Simulation summary

Calculations on a neutral Co-on-Mo antisite in TiVMoCo [F-43m] (32-atom cell) with DFT-PBEsol yield a D(E) averaged from about 0.4 eV below to about 0.4 eV above EF of 0.900 states/eV per atom, a spin polarization near the Fermi level of 12.29 %, a M_tot per cell of 2.927 μ_B and a largest atomic spin magnetic moment of 1.103 μ_B.
With DFT (r2SCAN), we obtain for a neutral Cu antisite on the La site (CuLa) in LaCu2GeSi [I4mm] (25-atom cell) a D(E) averaged from about 0.4 eV below to about 0.4 eV above EF of 0.318 states/eV per atom.
Calculations on Ga-site Li (LiGa) (site 2 of 3) in Ba2In3Ga4Sn [C222] (1 in 12) with r²SCAN+D3(BJ)-ATM yield a D(E) averaged from about 0.4 eV below to about 0.4 eV above EF of 0.299 states/eV per atom.
With hybrid DFT (HSE06), we obtain for a sheet of PdZrWSe6 a D(E) averaged from about 0.4 eV below to about 0.4 eV above EF of 0.162 states/eV per atom.
Calculations on N-site S (SN) (next to 1 Hf and 5 Zr) in HfZr3N2 [Amm2] (1 in 8) with hybrid DFT (HSE06) yield a D(E) averaged from about 0.4 eV below to about 0.4 eV above EF of 0.334 states/eV per atom.
Calculations on La-site K (KLa) (3-fold site) in La7Pt2Te2 [Imm2] (1 in 21) with DFT (r2SCAN) yield a D(E) averaged from about 0.4 eV below to about 0.4 eV above EF of 0.980 states/eV per atom.
With r²SCAN+D3(BJ), we obtain for HfZr2SeSTe4 [Cm] a D(E) averaged from about 0.4 eV below to about 0.4 eV above EF of 0.205 states/eV per atom and an enthalpy of mixing ΔH_mix from the Cm end members HfZr2Se2Te4 and HfZr2S2Te4 of 1.209 meV per atom.
With HSEsol, we obtain for Ti5Nb3C4 [Cm] a D(E) averaged from about 0.4 eV below to about 0.4 eV above EF of 0.434 states/eV per atom.
With DFT (LDA), we obtain for Ag-site In (InAg) in B11 TiAg [P4/nmm] (1 in 16) a D(E) averaged from about 0.4 eV below to about 0.4 eV above EF of 0.644 states/eV per atom.
With DFT-PBEsol, we obtain for Mn-site Mg (MgMn) in MnPd2Au [P4/mmm] (12.5% Mg) a D(E) averaged from about 0.4 eV below to about 0.4 eV above EF of 0.511 states/eV per atom, a spin polarization near the Fermi level of 14.47 %, a M_tot per cell of 30.01 μ_B and a largest atomic spin magnetic moment of 3.982 μ_B.
Calculations on Zn-site In (InZn) in Sr3Pt7Zn2 [C2/m] (1 in 6) with r²SCAN+rVV10 yield a D(E) averaged from about 0.4 eV below to about 0.4 eV above EF of 0.433 states/eV per atom.
With DFT (LDA), we obtain for CsCl-type CoSi [Pm-3m] a D(E) averaged from about 0.4 eV below to about 0.4 eV above EF of 0.829 states/eV per atom, a spin polarization near the Fermi level of -11.32 % and a largest atomic spin magnetic moment of 0.223 μ_B.